Computed values

| Formula | Space group | Theory | Remark | Energy of mixing from SrTiO3 and BaTiO3 in the I4/mcm structure [meV/atom] |
|---|---|---|---|---|
| barium strontium titanium oxide BaSrTi2O6 | Fm-3m | GGA-PBE | doubtful: the cell and its end members may not have kept one structure | 7.837 |